Calculated properties

We ran r2SCAN+rVV10 on a stack of WSe2, MoSe2 and WSe2 (bottom to top) in AbA BcB AbA stacking (sites lettered from the bottom, anions in capitals, strained to a common lattice) (remark: not checked against measurements) and found that its electron transfer upward from layer 1 to layer 2 is 2.46 ×10¹² cm⁻² and its electron transfer upward from layer 2 to layer 3 is -2.46 ×10¹² cm⁻².

When a three-layer MoS₂/WS₂/MoS₂ vdW heterostack with stacking order AbA-BcB-AbA (stacking sequence read from the bottom up, capital letters denote anions, lattice-matched by strain) is calculated with r2SCAN+rVV10 (remark: not checked against measurements), the electron transfer upward from layer 1 to layer 2 is 0.69 ×10¹² cm⁻² and the electron transfer upward from layer 2 to layer 3 is -0.69 ×10¹² cm⁻².